DFT results

cubic ordered Na0.75Li0.25H (Pm-3m) was studied in vdW-DF-cx (remark: doubtful: the cell and its end members may not have kept one structure), where its alloy formation enthalpy from the Fm-3m parent compounds NaH and LiH equals 40.35 meV atom⁻¹.
Within vdW-DF-cx, NaLiH2 (P4/mmm) is found to have an alloy formation enthalpy from the Fm-3m parent compounds NaH and LiH of 61.79 meV atom⁻¹.